AgAsCl₄ (space group P1̄); vdW-DF-C09; N(E) within ~0.2 eV of EF: 0.743 states/eV per atom
Sr2PdWO6 (space group Fm-3m), on the lattice of Sr2NiWO6; PBEsol; N(E) within ~0.2 eV of EF: 0.271 states/eV per atom
Al₃RhRu₄Ti₂ (space group P4mm), under biaxial strain of -0.75% in the (110) plane; SCAN; N(E) within ~0.2 eV of EF: 0.453 states/eV per atom
WReS3Te (space group P3m1); PBE+D3(BJ); N(E) within ~0.2 eV of EF: 0.445 states/eV per atom; spin polarization around the Fermi energy: 4.50 %; maximum atom-resolved spin moment: 0.219 μ_B
AsClMn₂ (space group P4mm); LDA (remark: not the ground state); N(E) within ~0.2 eV of EF: 0.698 states/eV per atom; mean Fermi velocity ⟨vF⟩: 2.279 10⁵ m/s; spin polarization around the Fermi energy: 63.01 %; maximum atom-resolved spin moment: 1.601 μ_B
PdPtTe₂ (space group P3̄m1), under uniaxial strain of +2.4% in the [11̄00] direction; PBEsol; N(E) within ~0.2 eV of EF: 0.504 states/eV per atom; strain energy per atom: 2.081 meV/atom; stress along the uniaxial loading direction (positive for tension): 1.403 GPa
AlBi₂Ga (space group R3m); PBE (remark: doubtful); N(E) within ~0.2 eV of EF: 0.062 states/eV per atom
CHfNZr (space group R3m), same cell size and shape as TiHfCN; PBEsol; N(E) within ~0.2 eV of EF: 0.215 states/eV per atom; mean Fermi velocity ⟨vF⟩: 9.189 10⁵ m/s
Al₃Cu₄ (space group C2/m), under biaxial strain of +1% in the (001) plane; LDA; N(E) within ~0.2 eV of EF: 0.267 states/eV per atom
CuSbS₂ (copper antimony disulfide) (space group R3m), same cell size and shape as CuSbSe₂; LDA; N(E) within ~0.2 eV of EF: 0.384 states/eV per atom; mean Fermi velocity ⟨vF⟩: 3.406 10⁵ m/s
BrFe₂P (space group R3̄m); WC (remark: doubtful); N(E) within ~0.2 eV of EF: 0.529 states/eV per atom; spin polarization around the Fermi energy: -65.42 %
Sr2Ga3Al5 (space group P2), -3.6% uniaxial strain along [001], other dimensions held; optB88-vdW; N(E) within ~0.2 eV of EF: 0.209 states/eV per atom
C15 ZrV2 (space group Fd-3m), +2.4% biaxial strain in the (001) plane; r2SCAN; N(E) within ~0.2 eV of EF: 2.081 states/eV per atom; strain energy per atom: 2.318 meV/atom; ⟨σ∥⟩ (tension positive): 0.886 GPa
N₄TiV₂Zr (space group P2/m), +2.4% biaxial strain parallel to (001), zero out-of-plane strain; PBE (remark: doubtful); N(E) within ~0.2 eV of EF: 0.601 states/eV per atom; strain energy per atom: 21.08 meV/atom; ⟨σ∥⟩ (tension positive): 13.91 GPa
Co₂OTe (space group P3m1), under uniaxial strain of +3.6% in the [112̄0] direction; PBEsol; N(E) within ~0.2 eV of EF: 0.743 states/eV per atom; mean Fermi velocity ⟨vF⟩: 1.813 10⁵ m/s; spin polarization around the Fermi energy: -29.42 %; maximum atom-resolved spin moment: 2.057 μ_B; strain energy per atom: 3.905 meV/atom; stress along the uniaxial loading direction (positive for tension): 2.421 GPa
NiB (nickel monoboride) (space group P6₃/mmc), +3% biaxial strain parallel to (0001), zero out-of-plane strain; RPBE; N(E) within ~0.2 eV of EF: 0.598 states/eV per atom; mean Fermi velocity ⟨vF⟩: 3.518 10⁵ m/s; strain energy per atom: 19.62 meV/atom; ⟨σ∥⟩ (tension positive): 11.65 GPa
MoNW (space group R3m), P = 4.5 GPa; PBE; N(E) within ~0.2 eV of EF: 0.543 states/eV per atom; mean Fermi velocity ⟨vF⟩: 4.053 10⁵ m/s
Ta2Hf2CN3 (space group P-6m2); PBE; N(E) within ~0.2 eV of EF: 0.332 states/eV per atom
Ge₄Pb₃Si (space group P3m1); PBEsol; N(E) within ~0.2 eV of EF: 0.157 states/eV per atom
ReSeTe, nanosheet; PBEsol; N(E) within ~0.2 eV of EF: 0.801 states/eV per atom
CuGe2HfO5 (space group P3m1); LAK; N(E) within ~0.2 eV of EF: 0.184 states/eV per atom; maximum atom-resolved spin moment: 0.058 μ_B
L12 FePd₃, under biaxial strain of +1.2% in the (001) plane; PBEsol; N(E) within ~0.2 eV of EF: 0.947 states/eV per atom; mean Fermi velocity ⟨vF⟩: 2.946 10⁵ m/s; spin polarization around the Fermi energy: -47.91 %; maximum atom-resolved spin moment: 3.255 μ_B; strain energy per atom: 2.528 meV/atom; ⟨σ∥⟩ (tension positive): 2.430 GPa; vs observed: unstrained FePd3 (Cu3Au (L1_2) type, ordered, Pm-3m): ordered moment = 3 μB (for Fe, extrapolated to 0 K, neutron diffraction and magnetization)
CoMn₂Sn (space group F4̄3m); LDA; N(E) within ~0.2 eV of EF: 1.526 states/eV per atom; mean Fermi velocity ⟨vF⟩: 1.865 10⁵ m/s; spin polarization around the Fermi energy: -52.28 %; maximum atom-resolved spin moment: 2.979 μ_B
Ge₇Si (space group Cm), P = 1 GPa; PBEsol; N(E) within ~0.2 eV of EF: 0.020 states/eV per atom